| Crystal | Case | Functional | Remark | Result |
|---|---|---|---|---|
| low-density amorphous InGaZnO₄ (5.53 g/cm³) | O atom (bonded to 3 In and 1 Zn; 2.91 Å from the defect) at an O vacancy holding one H (charge +1; as H on metal; the missing O was bonded to 2 In and 1 Zn; nearest metals In at 2.1 Å, In at 2.1 Å, Zn at 2.7 Å, Zn at 3.6 Å and Zn at 3.6 Å) | r2SCAN meta-GGA | such values missed their lab check; a learned potential made the glass | ¹⁷O quadrupolar coupling constant C_Q -1.67 MHz; quadrupole asymmetry parameter η 0.21 |
| amorphous mixed oxide of indium, gallium and zinc in the atomic proportions 2:1:1 | O atom (bonded to 2 In, 1 Ga and 1 Zn; 3.42 Å from the defect) at an O vacancy holding one H (charge -1; as H on metal; the missing O was bonded to 2 In and 2 Zn; nearest metals Zn at 1.5 Å, In at 2.1 Å, In at 2.2 Å, Zn at 2.4 Å and In at 3.4 Å) | r2SCAN meta-GGA | such values missed their lab check; a learned potential made the glass; it may ionize in a larger cell; metals trap two of the electrons, and in HSE06 such forms are almost never as stable as charge +1 | ¹⁷O quadrupolar coupling constant C_Q -3.78 MHz; quadrupole asymmetry parameter η 0.38 |
| amorphous mixed oxide of indium, gallium and zinc in the atomic proportions 5:1:6 | O atom (bonded to 1 In, 1 Ga and 2 Zn at 1.85 to 2.33 Å), quenched, defect-free, sample ID 3 | HSE06 on r2SCAN geometries | such values missed their lab check; a learned potential made the glass | ¹⁷O quadrupolar coupling constant C_Q -2.37 MHz |
| In₂O₃ in the amorphous state | O atom (bonded to 3 In at 2.00 to 2.14 Å), quenched, defect-free, sample ID 1 | LAK on r2SCAN geometries | such values missed their lab check; a learned potential made the glass | ¹⁷O quadrupolar coupling constant C_Q 4.80 MHz |
| amorphous mixed oxide of indium, gallium and zinc in the atomic proportions 1:3:6 | O atom (bonded to 1 In and 2 Ga; 3.32 Å from the defect) at interstitial H (charge +1; as a hydroxyl; nearest metals Ga at 2.3 Å, Zn at 2.5 Å, In at 2.6 Å, In at 2.9 Å and Ga at 2.9 Å) | r2SCAN meta-GGA | such values missed their lab check; a learned potential made the glass | ¹⁷O quadrupolar coupling constant C_Q 5.15 MHz; quadrupole asymmetry parameter η 0.67 |
| amorphous mixed oxide of indium, gallium and zinc in the atomic proportions 1:2:1 | O atom (bonded to 2 Ga and 1 Zn at 1.87 to 2.03 Å), quenched, defect-free, sample ID 3 | LAK on r2SCAN geometries | such values missed their lab check; a learned potential made the glass | ¹⁷O quadrupolar coupling constant C_Q 4.43 MHz |
| amorphous ternary oxide containing indium and gallium in a mole ratio of 3 to 1 | O atom (neighbours Ga at 1.83 Å (which has 4 O), In at 2.12 Å (5 O), In at 2.14 Å (6 O); 3.62 Å from the defect) at an O vacancy (charge 0; the missing O was bonded to 2 In and 1 Ga; nearest metals Ga at 1.6 Å, In at 2.0 Å, In at 2.6 Å, In at 2.9 Å and In at 3.7 Å) | HSE06 on r2SCAN geometries | such values missed their lab check; a learned potential made the glass | ¹⁷O quadrupolar coupling constant C_Q 5.81 MHz; quadrupole asymmetry parameter η 0.28 |
| amorphous mixed oxide of indium, gallium and zinc in the atomic proportions 2:2:1 | O atom (bonded to 2 In and 2 Ga; 3.13 Å from the defect) at interstitial H (charge -1; as H on metal; nearest metals In at 1.8 Å, In at 2.1 Å, Ga at 3.3 Å, Zn at 3.4 Å and In at 3.6 Å) | LAK on r2SCAN geometries | such values missed their lab check; a learned potential made the glass; usually not the lowest form at this charge | ¹⁷O quadrupolar coupling constant C_Q -2.99 MHz |
| amorphous ternary oxide containing indium and gallium in a mole ratio of 1 to 5 | O atom (bonded to 1 In and 2 Ga at 1.87 to 2.11 Å), quenched, defect-free, sample ID 2 | r2SCAN meta-GGA | such values missed their lab check; a learned potential made the glass | ¹⁷O quadrupolar coupling constant C_Q 5.70 MHz; quadrupole asymmetry parameter η 0.39 |
| amorphous mixed oxide of indium, gallium and zinc in the atomic proportions 3:1:1 | O atom (bonded to 2 In and 1 Ga; 3.55 Å from the defect) at an O vacancy (charge +2; the missing O was bonded to 2 In and 1 Zn; nearest metals In at 2.6 Å, In at 2.6 Å, Zn at 2.9 Å, Ga at 3.1 Å and In at 3.5 Å) | LAK on r2SCAN geometries | such values missed their lab check; a learned potential made the glass; includes a lasting rearrangement of the glass | ¹⁷O quadrupolar coupling constant C_Q 5.00 MHz |
| amorphous mixed oxide of indium, gallium and zinc in the atomic proportions 10:1:1 | O atom (bonded to 3 In and 1 Ga; 3.84 Å from the defect) at interstitial H (charge -1; as a hydroxyl; nearest metals In at 2.6 Å, In at 2.6 Å, In at 2.6 Å, In at 2.7 Å and In at 3.4 Å) | LAK on r2SCAN geometries | such values missed their lab check; a learned potential made the glass; it may ionize in a larger cell; metals trap two of the electrons, and in HSE06 such forms are almost never as stable as charge +1 | ¹⁷O quadrupolar coupling constant C_Q 2.26 MHz |
| amorphous mixed oxide of indium, gallium and zinc in the atomic proportions 1:3:2 | O atom (bonded to 2 Ga and 1 Zn; 2.95 Å from the defect) at an O vacancy (charge +2; the missing O was bonded to 1 In, 1 Ga and 1 Zn; nearest metals In at 2.2 Å, Ga at 2.5 Å, Zn at 2.7 Å, Zn at 3.0 Å and Ga at 3.8 Å) | r2SCAN meta-GGA | such values missed their lab check; a learned potential made the glass; includes a lasting rearrangement of the glass | ¹⁷O quadrupolar coupling constant C_Q 5.36 MHz; quadrupole asymmetry parameter η 0.38 |
| amorphous mixed oxide of indium, gallium and zinc in the atomic proportions 4:1:1 | O atom (of a hydroxyl; neighbours In at 2.07 Å (which has 6 O), In at 2.21 Å (4 O), In at 2.54 Å (7 O); H at 0.973 Å; 0.97 Å from the defect) at interstitial H (charge -1; as a hydroxyl; nearest metals In at 2.4 Å, In at 2.5 Å, In at 2.8 Å, In at 2.9 Å and In at 2.9 Å) | LAK on r2SCAN geometries | such values missed their lab check; a learned potential made the glass; it may ionize in a larger cell; metals trap two of the electrons, and in HSE06 such forms are almost never as stable as charge +1; includes a lasting rearrangement of the glass; the sign means little, as η is near 1 | ¹⁷O quadrupolar coupling constant C_Q -6.47 MHz; quadrupole asymmetry parameter η 0.80 |
| amorphous ternary oxide containing indium and gallium in a mole ratio of 1 to 1 | O atom (bonded to 2 In and 1 Ga at 1.94 to 2.19 Å), quenched, defect-free, sample ID 1 | LAK on r2SCAN geometries | such values missed their lab check; a learned potential made the glass | ¹⁷O quadrupolar coupling constant C_Q -4.02 MHz |
| amorphous ternary oxide containing gallium and zinc in a mole ratio of 1 to 1 | O atom (bonded to 3 Ga; 2.85 Å from the defect) at interstitial H (charge +1; as a hydroxyl; nearest metals Ga at 2.4 Å, Ga at 2.6 Å, Zn at 2.6 Å, Zn at 2.6 Å and Zn at 2.6 Å) | r2SCAN meta-GGA | such values missed their lab check; a learned potential made the glass; includes a lasting rearrangement of the glass | ¹⁷O quadrupolar coupling constant C_Q 5.55 MHz; quadrupole asymmetry parameter η 0.29 |
| amorphous ternary oxide containing gallium and zinc in a mole ratio of 1 to 2 | O atom (bonded to 4 Zn at 1.92 to 2.05 Å), quenched, defect-free, sample ID 1 | r2SCAN meta-GGA | such values missed their lab check; a learned potential made the glass; the sign means little, as η is near 1 | ¹⁷O quadrupolar coupling constant C_Q 2.02 MHz; quadrupole asymmetry parameter η 0.92 |
| amorphous ternary oxide containing indium and gallium in a mole ratio of 2 to 1 | O atom (bonded to 3 In and 1 Ga; 2.79 Å from the defect) at interstitial H (charge -1; as a hydroxyl; nearest metals Ga at 2.4 Å, In at 2.6 Å, In at 2.6 Å, Ga at 2.8 Å and In at 2.9 Å) | HSE06 on r2SCAN geometries | such values missed their lab check; a learned potential made the glass; metals trap two of the electrons, and in HSE06 such forms are almost never as stable as charge +1; the sign means little, as η is near 1 | ¹⁷O quadrupolar coupling constant C_Q -2.97 MHz |
| amorphous ternary oxide containing gallium and zinc in a mole ratio of 5 to 1 | O atom (bonded to 2 Ga and 2 Zn; 3.51 Å from the defect) at an O vacancy (charge +2; the missing O was bonded to 3 Ga; nearest metals Ga at 2.3 Å, Ga at 2.3 Å, Ga at 2.6 Å, Ga at 2.8 Å and Ga at 3.5 Å) | LAK on r2SCAN geometries | such values missed their lab check; a learned potential made the glass | ¹⁷O quadrupolar coupling constant C_Q 3.60 MHz |
| amorphous mixed oxide of indium, gallium and zinc in the atomic proportions 2:1:3 | O atom (bonded to 2 In and 2 Zn at 2.04 to 2.15 Å), quenched, defect-free, sample ID 2 | r2SCAN with semicore states | such values missed their lab check; a learned potential made the glass | ¹⁷O quadrupolar coupling constant C_Q -2.79 MHz |
| amorphous In-Zn oxide (In:Zn = 5:1) | O atom (bonded to 4 In at 2.15 to 2.26 Å), defect-free, quenched sample 2 | r2SCAN meta-GGA | such values missed their lab check; a learned potential made the glass; the sign means little, as η is near 1 | ¹⁷O quadrupolar coupling constant C_Q -1.76 MHz; quadrupole asymmetry parameter η 0.92 |
| amorphous mixed oxide of indium, gallium and zinc in the atomic proportions 1:1:4 | O atom (bonded to 2 Ga and 1 Zn; 2.73 Å from the defect) at an O vacancy holding two H (charge 0; as two H on metals; the missing O was bonded to 2 Ga and 1 Zn; nearest metals Zn at 1.9 Å, Ga at 1.9 Å, Ga at 2.1 Å, Ga at 3.0 Å and Ga at 3.1 Å) | LAK on r2SCAN geometries | such values missed their lab check; a learned potential made the glass; includes a lasting rearrangement of the glass | ¹⁷O quadrupolar coupling constant C_Q 5.17 MHz |
| amorphous mixed oxide of indium, gallium and zinc in the atomic proportions 4:2:3 | O atom (bonded to 2 In and 2 Ga at 1.94 to 2.25 Å), quenched, defect-free, sample ID 2 | HSE06 on r2SCAN geometries | such values missed their lab check; a learned potential made the glass | ¹⁷O quadrupolar coupling constant C_Q 3.75 MHz |
| amorphous mixed oxide of indium, gallium and zinc in the atomic proportions 5:1:3 | O atom (bonded to 2 In and 2 Zn; 3.26 Å from the defect) at an O vacancy (charge +2; the missing O was bonded to 2 In and 2 Zn; nearest metals Zn at 2.3 Å, In at 2.6 Å, Zn at 2.8 Å, In at 2.8 Å and Ga at 3.1 Å) | r2SCAN meta-GGA | such values missed their lab check; a learned potential made the glass; includes a lasting rearrangement of the glass | ¹⁷O quadrupolar coupling constant C_Q 3.18 MHz; quadrupole asymmetry parameter η 0.39 |
| Ga₂O₃ in the amorphous state | O atom (bonded to 4 Ga at 1.89 to 2.24 Å), quenched, defect-free, sample ID 4 | r2SCAN with semicore states | such values missed their lab check; a learned potential made the glass | ¹⁷O quadrupolar coupling constant C_Q 2.68 MHz |